Calculated properties

monoclinic gallium oxide, oxygen divacancy (V_O–V_O), first O site 3-coordinate by Ga, mean 1.87 Å, second O site 3-coordinate by Ga, mean 1.87 Å, spin-only moments 1 μB (charge +1) and 0 μB (charge 0), charge +1 in a higher-lying local minimum / DD-r2SCAN (remark: one charge is never the lowest (negative U); the host also self-traps holes; such values missed their lab check) / emission FWHM at 0 K for hole capture in charge state 0: 0.52 eV
α-alumina (No. 167), Ir in an interstitial position (Ir_i), net spin moment: 0 μB for charge +3, 1 μB for charge +2, metastable defect configuration for charge +3 / HISS (remark: the same atoms are lower as another defect; such values missed their lab check) / emission FWHM at 0 K for hole capture in charge state +2: 0.87 eV
4H-silicon carbide (No. 186), complex of a C vacancy and a Ga substitutional on Si (V_C–Ga_Si), hk pair with h on the Si sublattice and k on the C sublattice, net magnetic moment 0 μB when the charge is +1 and 1 μB when it is 0 / r²SCAN (remark: such values missed their lab check) / photoluminescence linewidth at 0 K for recombination of a conduction-band electron with the defect in charge state +1: 0.35 eV / emission FWHM at 0 K for hole capture in charge state 0: 0.38 eV
rutile titanium dioxide, Ag substitutional on Ti (Ag_Ti), spin magnetic moments of 0 and 1 μB in charge states +1 and 0, respectively / HISS (remark: the same atoms are lower as another defect; depends on the cell's size; such values missed their lab check) / photoluminescence linewidth at 0 K for recombination of a conduction-band electron with the defect in charge state +1: 0.64 eV
monoclinic ZrO2 (P21/c), Cr on Zr's site, net spin 3 μB at charge -1 and 4 μB at charge -2 / HSE06 (remark: one vibration describes it poorly; the host also self-traps holes; such values missed their lab check) / emission FWHM at 0 K for hole capture in charge state -2: 0.45 eV
monoclinic HfO2 (P21/c), vacancy of O, on the O site with 3 Hf neighbours at a mean 2.08 Å, net spin 0 μB at charge +2 and 1 μB at charge +1 / DD-r2SCAN (remark: such values missed their lab check) / photoluminescence linewidth at 0 K for recombination of a conduction-band electron with the defect in charge state +2: 0.51 eV
wurtzite aluminum nitride, C in an interstitial position (C_i), spin magnetic moments of 1 and 2 μB in charge states +1 and 0, respectively / HISS (remark: the spin is unsure; such values missed their lab check) / photoluminescence linewidth at 0 K for recombination of a conduction-band electron with the defect in charge state +1: 0.61 eV / emission FWHM at 0 K for hole capture in charge state 0: 0.70 eV
diamond cubic Si (Fd-3m), Pt on Si's site next to Sn on Si's site, net spin 0 μB at charge 0 and 1 μB at charge -1 / HSE06 (remark: the spin is unsure; such values missed their lab check) / emission FWHM at 0 K for hole capture in charge state -1: 0.11 eV
beta-silicon nitride (No. 176), Ag substitutional on Si (Ag_Si), spin magnetic moments of 3 and 2 μB in charge states 0 and -1, respectively / HISS (remark: such values missed their lab check) / photoluminescence linewidth at 0 K for recombination of a conduction-band electron with the defect in charge state 0: 0.63 eV
wurtzite gallium nitride, Mo in an interstitial position (Mo_i), spin magnetic moments of 3 and 2 μB in charge states +3 and +2, respectively / HSE06 (remark: such values missed their lab check) / photoluminescence linewidth at 0 K for recombination of a conduction-band electron with the defect in charge state +3: 0.39 eV / emission FWHM at 0 K for hole capture in charge state +2: 0.40 eV
zinc-blende gallium arsenide (No. 216), Ru substitutional on Ga (Ru_Ga), spin magnetic moments of 0 and 1 μB in charge states +1 and 0, respectively / HISS (remark: such values missed their lab check) / photoluminescence linewidth at 0 K for recombination of a conduction-band electron with the defect in charge state +1: 0.14 eV / emission FWHM at 0 K for hole capture in charge state 0: 0.13 eV
sinoite (disilicon dinitride oxide), Si vacancy (V_Si), spin magnetic moments of 1 and 0 μB in charge states -3 and -4, respectively / DD-r2SCAN (remark: an unsure charge correction; such values missed their lab check) / photoluminescence linewidth at 0 K for recombination of a conduction-band electron with the defect in charge state -3: 0.66 eV / emission FWHM at 0 K for hole capture in charge state -4: 0.60 eV
InGaZnO4 (IGZO) (No. 10), N substitutional on O (N_O), cation-ordered structure, O site coordinated by 2 Ga + 2 Zn (mean distance 1.99 Å), total magnetic moment 2 μB for q = +3 and 1 μB for q = +2 / DD-r2SCAN (remark: one charge is never the lowest (negative U); the spin is unsure; an unsure charge correction; such values missed their lab check) / photoluminescence linewidth at 0 K for recombination of a conduction-band electron with the defect in charge state +3: 0.50 eV
diamond-cubic germanium, substitutional Ag dopant (Ag_Ge), spin magnetic moments of 0 and 1 μB in charge states +1 and 0, respectively / DD-r2SCAN (remark: the spin is unsure; depends on the cell's size; such values missed their lab check) / photoluminescence linewidth at 0 K for recombination of a conduction-band electron with the defect in charge state +1: 0.05 eV / emission FWHM at 0 K for hole capture in charge state 0: 0.03 eV
zinc-blende Si0.5Ge0.5 (No. 216), Re substitutional on Si (Re_Si), ordered compound, not a random alloy, M_tot(q = 0) = 1 μB, M_tot(q = -1) = 0 μB / r²SCAN (remark: such values missed their lab check) / photoluminescence linewidth at 0 K for recombination of a conduction-band electron with the defect in charge state 0: 0.08 eV / emission FWHM at 0 K for hole capture in charge state -1: 0.07 eV
bixbyite indium oxide (No. 206), S substitutional on O (S_O), spin magnetic moments of 1 and 0 μB in charge states +1 and 0, respectively / DD-r2SCAN (remark: one charge is never the lowest (negative U); the host also self-traps holes; such values missed their lab check) / emission FWHM at 0 K for hole capture in charge state 0: 0.37 eV